Computed values

HSE06 + spin-orbit coupling run on silicon ditelluride (space group #14) finished: thermoelectric power of the undoped crystal at 600 K = -150 μV K⁻¹, thermoelectric power of the undoped crystal at 900 K = -170 μV K⁻¹